DFT results

| Crystal | Space group | Functional | CBM effective mass [m_e] |
|---|---|---|---|
| Zn3SeTe2 | Cc | r²SCAN+D4 | 0.12 |
| InTl4Br5 | I4/m | PBEsol | 0.28 |
| Y2Se2Te | Immm | PBEsol | 0.35 |
| BeGeAs2 | I-42d | LDA | 0.31 |
| NaCaCoH6 | F-43m | r²SCAN+rVV10 | 0.71 |
| ZnCaAsH | R-3m | LDA | 0.48 |
| Zn2SnGeO6 | R3 | PBEsol | 0.20 |
| Zn2HgS3 | P21 | r2SCAN | 0.16 |